First-principles data

At the PBEsol+SOC level, CoPt3 (110) (Pmmm) (8.8 Å film) (remark: doubtful: it includes the strain energy of another functional's geometry) shows a surface energy per unit area of 1.92 J m⁻².
According to DFT-PBEsol, ordered YP0.8Sb0.2 (11-20) (R-3m) (6.0 Å film) has a surface energy per unit area of 1.57 J m⁻².
At the DFT (LDA) level, Co2Rb2RhS4 (110) (Fmmm) (4.9 Å film) (remark: doubtful: it includes the strain energy of another functional's geometry) shows a surface energy per unit area of 1.00 J m⁻².
According to DFT-PBEsol, AgNbRb2S4 (010) (Fddd) (6.8 Å film) has a surface energy per unit area of 0.19 J m⁻².
At the DFT-PBEsol level, M'-DyO4Ta (010) (10.9 Å film) (remark: not the ground state) shows a surface energy per unit area of 0.70 J m⁻².
At the DFT-HSE06 level, the (11-20) surface of HCoOCl (P63mc) (8.2 Å film) shows a surface energy per unit area of 0.29 J m⁻².
At the r²SCAN+D3(BJ) level, the (11-20) surface of Ca2LaZn2Ga2 (R-3m) (8.8 Å film) (remark: doubtful: it includes the strain energy of another functional's geometry) shows a surface energy per unit area of 1.17 J m⁻².
At the DFT-HSE06 level, Mg3PdPt (001) (Cmcm) (9.1 Å film) (remark: doubtful: it includes the strain energy of another functional's geometry) shows a surface energy per unit area of 1.09 J m⁻².
According to BLYP, CuNi2Ru (11-20) (R3m) (7.7 Å film) (remark: doubtful: it includes the strain energy of another functional's geometry) has a surface energy per unit area of 1.74 J m⁻².
At the DFT-r2SCAN level, MgMnO6Sc2 (11-20) (R-3) (5.3 Å film) shows a surface energy per unit area of 1.38 J m⁻².
At the PET-OMat-S (machine-learned potential) level, Ge2Nb2Ni (100) (C2/m) (4.3 Å film) shows a surface energy per unit area of 1.60 J m⁻².
At the HSE12 level, Al3In2RhY3 (10-10) (P-62m) (6.2 Å film) (remark: doubtful: it includes the strain energy of another functional's geometry) shows a surface energy per unit area of 1.29 J m⁻².
At the DFT (LDA) level, the (100) surface of IrO2 (P42/mnm) (11.2 Å film) (remark: doubtful: it includes the strain energy of another functional's geometry) shows a surface energy per unit area of 2.74 J m⁻².
According to HSE12s, AgCu5Zn4 (101) (P4/mmm) (11.4 Å film) (remark: doubtful: it includes the strain energy of another functional's geometry) has a surface energy per unit area of 1.28 J m⁻².
According to PET-MAD-S 1.6 (machine-learned potential), Cs2F7Pa (001) (C2/c) (3.5 Å film) has a surface energy per unit area of 0.22 J m⁻².
At the r²SCAN+D3(BJ) level, Al3PdSc3Si2 (10-10) (P-62m) (5.7 Å film) shows a surface energy per unit area of 1.76 J m⁻².